Crystal	Symmetry	Functional	Remark	E_f [eV/atom]
rhombohedral LuNaPo2	R-3m	GGA-PBEsol	-	-0.96
In3Bi3SeS7	Cm	LDA	doubtful: it includes the strain energy of another functional's geometry	-0.50
tetragonal BaCa4Zn	P4/mmm	r²SCAN	-	-0.04
tetragonal Co4RuZr5	P4/mmm	HSE	doubtful: it includes the strain energy of another functional's geometry	-0.58